First-principles data

Y3SnC (Pm-3m) was studied in r²SCAN, where its E_form equals -0.78 eV atom⁻¹.